First-principles data

tetragonal GeO<sub>2</sub>, Cl<sub>O</sub>, charge +1, no free-carrier scattering, 1e20 defects/cm³; HSE06 (partly with r²SCAN force constants) + T-matrix and Boltzmann transport (remark: the same calculation in r2SCAN missed its lab check on dopants that give free carriers; rough, as an atom is too loosely held to be harmonic); average phonon-defect scattering rate at 1.5 THz due to the mass difference only: 0.011 ns⁻¹; average phonon-defect scattering rate at 2 THz due to the mass difference only: 0.035 ns⁻¹; average phonon-defect scattering rate at 3 THz due to the mass difference only: 0.18 ns⁻¹; average phonon-defect scattering rate at 4 THz due to the mass difference only: 0.60 ns⁻¹; average phonon-defect scattering rate at 6 THz due to the mass difference only: 11 ns⁻¹; average phonon-defect scattering rate at 8 THz due to the mass difference only: 28 ns⁻¹
aluminum arsenide (AlAs), Cu<sub>Al</sub>, charge -2, no free-carrier scattering, 1e20 defects/cm³; PBEsol (partly with r²SCAN force constants) + T-matrix and Boltzmann transport (remark: the same calculation in r2SCAN missed its lab check on dopants that give free carriers); average phonon-defect scattering rate at 0.5 THz due to the mass difference only: 0.0049 ns⁻¹; average phonon-defect scattering rate at 1 THz due to the mass difference only: 0.098 ns⁻¹; average phonon-defect scattering rate at 1.5 THz due to the mass difference only: 0.81 ns⁻¹; average phonon-defect scattering rate at 2 THz due to the mass difference only: 7.0 ns⁻¹; average phonon-defect scattering rate at 3 THz due to the mass difference only: 13 ns⁻¹; average phonon-defect scattering rate at 4 THz due to the mass difference only: 9.6 ns⁻¹
β-Ga<sub>2</sub>O<sub>3</sub>, Se<sub>O</sub>, threefold (two octahedral Ga neighbors) O site, neutral, 1e20 defects/cm³; PBEsol (partly with r²SCAN force constants) + T-matrix and Boltzmann transport (remark: the same calculation in r2SCAN missed its lab check); average phonon-defect scattering rate at 1.5 THz due to the mass difference only: 0.45 ns⁻¹; average phonon-defect scattering rate at 2 THz due to the mass difference only: 2.1 ns⁻¹; average phonon-defect scattering rate at 3 THz due to the mass difference only: 31 ns⁻¹; average phonon-defect scattering rate at 4 THz due to the mass difference only: 26 ns⁻¹; average phonon-defect scattering rate at 6 THz due to the mass difference only: 26 ns⁻¹
beta-Si3N4 (P63/m), La on Si's site, charge -1, La relaxed off the site, like an interstitial beside a vacancy, no free-carrier scattering, 1e20 defects/cm³; PBEsol (partly with r²SCAN force constants) + T-matrix and Boltzmann transport (remark: the same calculation in r2SCAN missed its lab check on dopants that give free carriers; this method makes the pure crystal's conductivity far too high); average phonon-defect scattering rate at 2 THz due to the mass difference only: 3.6 ns⁻¹; average phonon-defect scattering rate at 3 THz due to the mass difference only: 36 ns⁻¹; average phonon-defect scattering rate at 4 THz due to the mass difference only: 170 ns⁻¹; average phonon-defect scattering rate at 6 THz due to the mass difference only: 150 ns⁻¹; average phonon-defect scattering rate at 8 THz due to the mass difference only: 80 ns⁻¹; average phonon-defect scattering rate at 12 THz due to the mass difference only: 64 ns⁻¹
4H-SiC, Co<sub>C</sub>, 4H polytype, quasi-cubic (k) C site, charge -1, Co relaxed off the site, like an interstitial beside a vacancy, no free-carrier scattering, 1e20 defects/cm³; HSE06 (partly with r²SCAN force constants) + T-matrix and Boltzmann transport (remark: the same calculation in r2SCAN missed its lab check on dopants that give free carriers; from a small supercell, whose images affect the defect strongly); average phonon-defect scattering rate at 2 THz due to the mass difference only: 0.22 ns⁻¹; average phonon-defect scattering rate at 3 THz due to the mass difference only: 1.3 ns⁻¹; average phonon-defect scattering rate at 4 THz due to the mass difference only: 5.6 ns⁻¹; average phonon-defect scattering rate at 6 THz due to the mass difference only: 77 ns⁻¹; average phonon-defect scattering rate at 8 THz due to the mass difference only: 120 ns⁻¹; average phonon-defect scattering rate at 12 THz due to the mass difference only: 52 ns⁻¹
zincblende AlP (F-43m), N<sub>P</sub>, neutral, 1e20 defects/cm³; HSE06 (partly with r²SCAN force constants) + T-matrix and Boltzmann transport (remark: the same calculation in r2SCAN missed its lab check); average phonon-defect scattering rate at 1 THz due to the mass difference only: 0.013 ns⁻¹; average phonon-defect scattering rate at 1.5 THz due to the mass difference only: 0.068 ns⁻¹; average phonon-defect scattering rate at 2 THz due to the mass difference only: 0.23 ns⁻¹; average phonon-defect scattering rate at 3 THz due to the mass difference only: 1.5 ns⁻¹; average phonon-defect scattering rate at 4 THz due to the mass difference only: 7.2 ns⁻¹; average phonon-defect scattering rate at 6 THz due to the mass difference only: 20 ns⁻¹
c-In<sub>2</sub>O<sub>3</sub>, Ni<sub>In</sub>, S6-symmetric In site, charge +1, no free-carrier scattering, 1e20 defects/cm³; r²SCAN + T-matrix and Boltzmann transport (remark: this method missed its lab check on dopants that give free carriers; the change in the bonds probably reaches beyond the atoms calculated); average phonon-defect scattering rate at 0.5 THz due to the mass difference only: 0.0037 ns⁻¹; average phonon-defect scattering rate at 1 THz due to the mass difference only: 0.057 ns⁻¹; average phonon-defect scattering rate at 1.5 THz due to the mass difference only: 0.29 ns⁻¹; average phonon-defect scattering rate at 2 THz due to the mass difference only: 0.98 ns⁻¹; average phonon-defect scattering rate at 3 THz due to the mass difference only: 9.7 ns⁻¹; average phonon-defect scattering rate at 4 THz due to the mass difference only: 22 ns⁻¹
aluminum antimonide (AlSb), Te<sub>Sb</sub>, charge +1, no free-carrier scattering, 1e20 defects/cm³; HSE06 (partly with r²SCAN force constants) + T-matrix and Boltzmann transport (remark: the same calculation in r2SCAN missed its lab check on dopants that give free carriers); average phonon-defect scattering rate at 0.5 THz due to the mass difference only: 0.00015 ns⁻¹; average phonon-defect scattering rate at 1 THz due to the mass difference only: 0.0030 ns⁻¹; average phonon-defect scattering rate at 1.5 THz due to the mass difference only: 0.031 ns⁻¹; average phonon-defect scattering rate at 2 THz due to the mass difference only: 0.19 ns⁻¹; average phonon-defect scattering rate at 3 THz due to the mass difference only: 0.26 ns⁻¹
magnesium oxide (MgO), As<sub>Mg</sub>, charge +1, no free-carrier scattering, 1e20 defects/cm³; PBEsol (partly with r²SCAN force constants) + T-matrix and Boltzmann transport (remark: the same calculation in r2SCAN missed its lab check on dopants that give free carriers); average phonon-defect scattering rate at 2 THz due to the mass difference only: 0.56 ns⁻¹; average phonon-defect scattering rate at 3 THz due to the mass difference only: 4.5 ns⁻¹; average phonon-defect scattering rate at 4 THz due to the mass difference only: 34 ns⁻¹; average phonon-defect scattering rate at 6 THz due to the mass difference only: 140 ns⁻¹; average phonon-defect scattering rate at 8 THz due to the mass difference only: 30 ns⁻¹; average phonon-defect scattering rate at 12 THz due to the mass difference only: 18 ns⁻¹
zinc indium gallium oxide (ZnInGaO<sub>4</sub>) (R3m), Fe<sub>Ga</sub>, ordered model, charge +1, 4 unpaired electrons, no free-carrier scattering, 1e20 defects/cm³; PBEsol (partly with r²SCAN force constants) + T-matrix and Boltzmann transport (remark: the same calculation in r2SCAN missed its lab check on dopants that give free carriers; leaves out scattering by the defect's spin or reorientation; the change in the bonds probably reaches beyond the atoms calculated; the real, disordered material conducts heat much less well); average phonon-defect scattering rate at 0.5 THz due to the mass difference only: 0.00024 ns⁻¹; average phonon-defect scattering rate at 1 THz due to the mass difference only: 0.0038 ns⁻¹; average phonon-defect scattering rate at 1.5 THz due to the mass difference only: 0.020 ns⁻¹; average phonon-defect scattering rate at 2 THz due to the mass difference only: 0.059 ns⁻¹; average phonon-defect scattering rate at 3 THz due to the mass difference only: 0.14 ns⁻¹; average phonon-defect scattering rate at 4 THz due to the mass difference only: 0.88 ns⁻¹
zincblende BP (F-43m), Al<sub>B</sub>, neutral, 1e20 defects/cm³; HSE06 (partly with r²SCAN force constants) + T-matrix and Boltzmann transport (remark: the same calculation in r2SCAN missed its lab check); average phonon-defect scattering rate at 1.5 THz due to the mass difference only: 0.0093 ns⁻¹; average phonon-defect scattering rate at 2 THz due to the mass difference only: 0.031 ns⁻¹; average phonon-defect scattering rate at 3 THz due to the mass difference only: 0.17 ns⁻¹; average phonon-defect scattering rate at 4 THz due to the mass difference only: 0.66 ns⁻¹; average phonon-defect scattering rate at 6 THz due to the mass difference only: 7.1 ns⁻¹; average phonon-defect scattering rate at 8 THz due to the mass difference only: 24 ns⁻¹
zincblende BAs, F<sub>As</sub>, charge -1, 1 unpaired electron, F relaxed off the site, no free-carrier scattering, 1e20 defects/cm³; HSE06 (partly with r²SCAN force constants) + T-matrix and Boltzmann transport (remark: the same calculation in r2SCAN missed its lab check on dopants that give free carriers; leaves out scattering by the defect's spin or reorientation); average phonon-defect scattering rate at 1.5 THz due to the mass difference only: 0.11 ns⁻¹; average phonon-defect scattering rate at 2 THz due to the mass difference only: 0.35 ns⁻¹; average phonon-defect scattering rate at 3 THz due to the mass difference only: 1.7 ns⁻¹; average phonon-defect scattering rate at 4 THz due to the mass difference only: 5.8 ns⁻¹; average phonon-defect scattering rate at 6 THz due to the mass difference only: 35 ns⁻¹; average phonon-defect scattering rate at 8 THz due to the mass difference only: 62 ns⁻¹
baddeleyite (ZrO<sub>2</sub>), Zn<sub>Zr</sub>, charge -2, no free-carrier scattering, 1e20 defects/cm³; r²SCAN + T-matrix and Boltzmann transport (remark: this method missed its lab check on dopants that give free carriers; the host's anharmonic force constants fit less well than usual); average phonon-defect scattering rate at 1.5 THz due to the mass difference only: 0.040 ns⁻¹; average phonon-defect scattering rate at 2 THz due to the mass difference only: 0.13 ns⁻¹; average phonon-defect scattering rate at 3 THz due to the mass difference only: 0.88 ns⁻¹; average phonon-defect scattering rate at 4 THz due to the mass difference only: 3.1 ns⁻¹; average phonon-defect scattering rate at 6 THz due to the mass difference only: 11 ns⁻¹; average phonon-defect scattering rate at 8 THz due to the mass difference only: 12 ns⁻¹
diamond (C), Cl<sub>C</sub>, charge -1, 2 unpaired electrons, no free-carrier scattering, 1e20 defects/cm³; PBEsol (partly with r²SCAN force constants) + T-matrix and Boltzmann transport (remark: the same calculation in r2SCAN missed its lab check on dopants that give free carriers; leaves out scattering by the defect's spin or reorientation; from a small supercell, whose images affect the defect strongly; the force constants are rough); average phonon-defect scattering rate at 4 THz due to the mass difference only: 0.19 ns⁻¹; average phonon-defect scattering rate at 6 THz due to the mass difference only: 1.2 ns⁻¹; average phonon-defect scattering rate at 8 THz due to the mass difference only: 5.5 ns⁻¹; average phonon-defect scattering rate at 12 THz due to the mass difference only: 94 ns⁻¹; average phonon-defect scattering rate at 16 THz due to the mass difference only: 120 ns⁻¹; average phonon-defect scattering rate at 24 THz due to the mass difference only: 67 ns⁻¹
zinc oxide (ZnO), Ta<sub>Zn</sub>, charge +3, no free-carrier scattering, 1e20 defects/cm³; HSE06 (partly with r²SCAN force constants) + T-matrix and Boltzmann transport (remark: the same calculation in r2SCAN missed its lab check on dopants that give free carriers); average phonon-defect scattering rate at 1.5 THz due to the mass difference only: 5.6 ns⁻¹; average phonon-defect scattering rate at 2 THz due to the mass difference only: 43 ns⁻¹; average phonon-defect scattering rate at 3 THz due to the mass difference only: 36 ns⁻¹; average phonon-defect scattering rate at 4 THz due to the mass difference only: 28 ns⁻¹
Ge, Bi<sub>Ge</sub>, charge +1, no free-carrier scattering, 1e20 defects/cm³; r²SCAN + T-matrix and Boltzmann transport (remark: this method missed its lab check on dopants that give free carriers); average phonon-defect scattering rate at 0.5 THz due to the mass difference only: 0.042 ns⁻¹; average phonon-defect scattering rate at 1 THz due to the mass difference only: 1.0 ns⁻¹; average phonon-defect scattering rate at 1.5 THz due to the mass difference only: 16 ns⁻¹; average phonon-defect scattering rate at 2 THz due to the mass difference only: 71 ns⁻¹; average phonon-defect scattering rate at 3 THz due to the mass difference only: 25 ns⁻¹; average phonon-defect scattering rate at 4 THz due to the mass difference only: 11 ns⁻¹